Computed values

formula, symmetry, theory, magnetization M [μB/atom]
PbMn2O4, No. 40, r²SCAN+U+rVV10, 0.00
Ca10O(PO4)6, No. 174, r2SCAN, 0.00